{"formula": "Hg2 Ni3 O8 Te1", "sg": "P2/c, No. 13", "xc": "r2SCAN+U", "remark": "without scattering by spins", "a-axis lattice thermal conductivity κ_lat at room temperature (r2SCAN+U, phonon BTE) [W/m-K]": 14.31, "lattice thermal conductivity along the b axis at room temperature (BTE, r2SCAN+U) [W/m-K]": 7.84, "κph ∥ c (300 K, BTE, r2SCAN with Hubbard U) [W/m-K]": 10.14, "lattice thermal conductivity along the most conductive direction at room temperature (BTE, r2SCAN+U) [W/m-K]": 14.69, "average lattice thermal conductivity of the isotopically pure crystal at room temperature (BTE, r2SCAN+U) [W/m-K]": 10.80}
{"formula": "Cs4 K1 Ni1 O4", "sg": "Pbca, No. 61", "xc": "r2SCAN+U", "remark": "without scattering by spins", "a-axis lattice thermal conductivity κ_lat at room temperature (r2SCAN+U, phonon BTE) [W/m-K]": 0.33, "lattice thermal conductivity along the b axis at room temperature (BTE, r2SCAN+U) [W/m-K]": 0.40, "κph ∥ c (300 K, BTE, r2SCAN with Hubbard U) [W/m-K]": 0.55, "lattice thermal conductivity along the most conductive direction at room temperature (BTE, r2SCAN+U) [W/m-K]": 0.55, "average lattice thermal conductivity of the isotopically pure crystal at room temperature (BTE, r2SCAN+U) [W/m-K]": 0.44}
{"formula": "CuBe4CoO6", "sg": "R-3m", "xc": "r2SCAN+U", "a-axis lattice thermal conductivity κ_lat at room temperature (r2SCAN+U, phonon BTE) [W/m-K]": 167.54, "lattice thermal conductivity along the b axis at room temperature (BTE, r2SCAN+U) [W/m-K]": 167.54, "κph ∥ c (300 K, BTE, r2SCAN with Hubbard U) [W/m-K]": 37.36, "lattice thermal conductivity along the most conductive direction at room temperature (BTE, r2SCAN+U) [W/m-K]": 167.54, "phonon mean free path at 50% cumulative lattice thermal conductivity at room temperature (BTE, r2SCAN+U) [nm]": 77.9, "average lattice thermal conductivity of the isotopically pure crystal at room temperature (BTE, r2SCAN+U) [W/m-K]": 128.40}
{"formula": "Cr1 Li3 O8 P2", "sg": "C2/m, No. 12", "xc": "r2SCAN+U", "remark": "without scattering by spins", "a-axis lattice thermal conductivity κ_lat at room temperature (r2SCAN+U, phonon BTE) [W/m-K]": 5.52, "lattice thermal conductivity along the b axis at room temperature (BTE, r2SCAN+U) [W/m-K]": 6.64, "κph ∥ c (300 K, BTE, r2SCAN with Hubbard U) [W/m-K]": 3.57, "lattice thermal conductivity along the most conductive direction at room temperature (BTE, r2SCAN+U) [W/m-K]": 6.64, "average lattice thermal conductivity of the isotopically pure crystal at room temperature (BTE, r2SCAN+U) [W/m-K]": 5.27}
{"formula": "Cl12 Mn1 V5", "sg": "P-3m1, No. 164", "xc": "r2SCAN+U+rVV10", "remark": "without scattering by spins", "a-axis lattice thermal conductivity κ_lat at room temperature (r2SCAN+U, phonon BTE) [W/m-K]": 5.05, "lattice thermal conductivity along the b axis at room temperature (BTE, r2SCAN+U) [W/m-K]": 5.05, "κph ∥ c (300 K, BTE, r2SCAN with Hubbard U) [W/m-K]": 3.92, "average lattice thermal conductivity of the isotopically pure crystal at room temperature (BTE, r2SCAN+U) [W/m-K]": 4.78, "lattice thermal conductivity along the most conductive direction at room temperature (BTE, r2SCAN+U) [W/m-K]": 5.05}
{"formula": "Cu1 F1 Nb1 O3", "sg": "P-1, No. 2", "xc": "r2SCAN+U", "remark": "without scattering by spins", "a-axis lattice thermal conductivity κ_lat at room temperature (r2SCAN+U, phonon BTE) [W/m-K]": 6.91, "lattice thermal conductivity along the b axis at room temperature (BTE, r2SCAN+U) [W/m-K]": 4.84, "κph ∥ c (300 K, BTE, r2SCAN with Hubbard U) [W/m-K]": 7.94, "lattice thermal conductivity along the most conductive direction at room temperature (BTE, r2SCAN+U) [W/m-K]": 8.41, "average lattice thermal conductivity of the isotopically pure crystal at room temperature (BTE, r2SCAN+U) [W/m-K]": 6.63}
{"formula": "Br1 Cl8 Na1 Ti2", "sg": "C2/c, No. 15", "xc": "r2SCAN+U+rVV10", "a-axis lattice thermal conductivity κ_lat at room temperature (r2SCAN+U, phonon BTE) [W/m-K]": 0.52, "lattice thermal conductivity along the b axis at room temperature (BTE, r2SCAN+U) [W/m-K]": 0.49, "κph ∥ c (300 K, BTE, r2SCAN with Hubbard U) [W/m-K]": 0.75, "4-phonon to total scattering rate ratio τ_4ph⁻¹/τ_tot⁻¹ for heat-carrying modes (phonon BTE, r2SCAN+U, 300 K) [%]": 22.0, "phonon mean free path at 50% cumulative lattice thermal conductivity at room temperature (BTE, r2SCAN+U) [nm]": 4.6, "average lattice thermal conductivity of the isotopically pure crystal at room temperature (BTE, r2SCAN+U) [W/m-K]": 0.61}
{"formula": "O4 W1 Zn2", "sg": "C2/c, No. 15", "xc": "r2SCAN+U", "a-axis lattice thermal conductivity κ_lat at room temperature (r2SCAN+U, phonon BTE) [W/m-K]": 1.73, "lattice thermal conductivity along the b axis at room temperature (BTE, r2SCAN+U) [W/m-K]": 0.93, "κph ∥ c (300 K, BTE, r2SCAN with Hubbard U) [W/m-K]": 2.25, "lattice thermal conductivity along the most conductive direction at room temperature (BTE, r2SCAN+U) [W/m-K]": 2.32, "phonon mean free path at 50% cumulative lattice thermal conductivity at room temperature (BTE, r2SCAN+U) [nm]": 13.1, "average lattice thermal conductivity of the isotopically pure crystal at room temperature (BTE, r2SCAN+U) [W/m-K]": 1.67}
{"formula": "Ni15 O24 Ti4", "sg": "P-3m1, No. 164", "xc": "r2SCAN+U", "remark": "without scattering by spins", "a-axis lattice thermal conductivity κ_lat at room temperature (r2SCAN+U, phonon BTE) [W/m-K]": 15.81, "lattice thermal conductivity along the b axis at room temperature (BTE, r2SCAN+U) [W/m-K]": 15.81, "κph ∥ c (300 K, BTE, r2SCAN with Hubbard U) [W/m-K]": 14.69, "lattice thermal conductivity along the most conductive direction at room temperature (BTE, r2SCAN+U) [W/m-K]": 15.81, "average lattice thermal conductivity of the isotopically pure crystal at room temperature (BTE, r2SCAN+U) [W/m-K]": 15.81}
{"formula": "F6 Fe1 Ni2", "sg": "P2_1/c, No. 14", "xc": "r2SCAN+U", "remark": "without scattering by spins", "a-axis lattice thermal conductivity κ_lat at room temperature (r2SCAN+U, phonon BTE) [W/m-K]": 11.56, "lattice thermal conductivity along the b axis at room temperature (BTE, r2SCAN+U) [W/m-K]": 8.98, "κph ∥ c (300 K, BTE, r2SCAN with Hubbard U) [W/m-K]": 10.69, "lattice thermal conductivity along the most conductive direction at room temperature (BTE, r2SCAN+U) [W/m-K]": 13.25, "average lattice thermal conductivity of the isotopically pure crystal at room temperature (BTE, r2SCAN+U) [W/m-K]": 10.53}
{"formula": "Mg3 Mn1 Ni3 O8", "sg": "R-3m, No. 166", "xc": "r2SCAN+U", "remark": "without scattering by spins", "a-axis lattice thermal conductivity κ_lat at room temperature (r2SCAN+U, phonon BTE) [W/m-K]": 12.03, "lattice thermal conductivity along the b axis at room temperature (BTE, r2SCAN+U) [W/m-K]": 12.03, "κph ∥ c (300 K, BTE, r2SCAN with Hubbard U) [W/m-K]": 15.53, "lattice thermal conductivity along the most conductive direction at room temperature (BTE, r2SCAN+U) [W/m-K]": 15.53, "average lattice thermal conductivity of the isotopically pure crystal at room temperature (BTE, r2SCAN+U) [W/m-K]": 13.50}
{"formula": "O3 Ti1 V1", "sg": "R3c, No. 161", "xc": "r2SCAN+U", "remark": "without scattering by spins", "a-axis lattice thermal conductivity κ_lat at room temperature (r2SCAN+U, phonon BTE) [W/m-K]": 14.05, "lattice thermal conductivity along the b axis at room temperature (BTE, r2SCAN+U) [W/m-K]": 14.05, "κph ∥ c (300 K, BTE, r2SCAN with Hubbard U) [W/m-K]": 16.82, "lattice thermal conductivity along the most conductive direction at room temperature (BTE, r2SCAN+U) [W/m-K]": 16.82, "average lattice thermal conductivity of the isotopically pure crystal at room temperature (BTE, r2SCAN+U) [W/m-K]": 15.05}
{"formula": "MgRh2TiO6", "sg": "Pc", "xc": "r2SCAN+U", "a-axis lattice thermal conductivity κ_lat at room temperature (r2SCAN+U, phonon BTE) [W/m-K]": 12.11, "lattice thermal conductivity along the b axis at room temperature (BTE, r2SCAN+U) [W/m-K]": 13.15, "κph ∥ c (300 K, BTE, r2SCAN with Hubbard U) [W/m-K]": 10.60, "lattice thermal conductivity along the most conductive direction at room temperature (BTE, r2SCAN+U) [W/m-K]": 13.15, "phonon mean free path at 50% cumulative lattice thermal conductivity at room temperature (BTE, r2SCAN+U) [nm]": 47.2, "average lattice thermal conductivity of the isotopically pure crystal at room temperature (BTE, r2SCAN+U) [W/m-K]": 12.01}
{"formula": "La3CuO6", "sg": "P2/m", "xc": "r2SCAN+U", "a-axis lattice thermal conductivity κ_lat at room temperature (r2SCAN+U, phonon BTE) [W/m-K]": 6.40, "lattice thermal conductivity along the b axis at room temperature (BTE, r2SCAN+U) [W/m-K]": 6.22, "κph ∥ c (300 K, BTE, r2SCAN with Hubbard U) [W/m-K]": 5.53, "lattice thermal conductivity along the most conductive direction at room temperature (BTE, r2SCAN+U) [W/m-K]": 6.46, "phonon mean free path at 50% cumulative lattice thermal conductivity at room temperature (BTE, r2SCAN+U) [nm]": 33.8, "average lattice thermal conductivity of the isotopically pure crystal at room temperature (BTE, r2SCAN+U) [W/m-K]": 6.00}
{"formula": "Fe1 K1 O4 Pt1", "sg": "P2_1/m, No. 11", "xc": "r2SCAN+U", "remark": "without scattering by spins", "a-axis lattice thermal conductivity κ_lat at room temperature (r2SCAN+U, phonon BTE) [W/m-K]": 8.56, "lattice thermal conductivity along the b axis at room temperature (BTE, r2SCAN+U) [W/m-K]": 15.61, "κph ∥ c (300 K, BTE, r2SCAN with Hubbard U) [W/m-K]": 3.02, "lattice thermal conductivity along the most conductive direction at room temperature (BTE, r2SCAN+U) [W/m-K]": 15.61, "average lattice thermal conductivity of the isotopically pure crystal at room temperature (BTE, r2SCAN+U) [W/m-K]": 8.98}
{"formula": "Al1 Mo1 O4", "sg": "Cmmm, No. 65", "xc": "r2SCAN+U", "remark": "without scattering by spins", "a-axis lattice thermal conductivity κ_lat at room temperature (r2SCAN+U, phonon BTE) [W/m-K]": 23.33, "lattice thermal conductivity along the b axis at room temperature (BTE, r2SCAN+U) [W/m-K]": 18.24, "κph ∥ c (300 K, BTE, r2SCAN with Hubbard U) [W/m-K]": 23.87, "lattice thermal conductivity along the most conductive direction at room temperature (BTE, r2SCAN+U) [W/m-K]": 23.87, "average lattice thermal conductivity of the isotopically pure crystal at room temperature (BTE, r2SCAN+U) [W/m-K]": 22.48}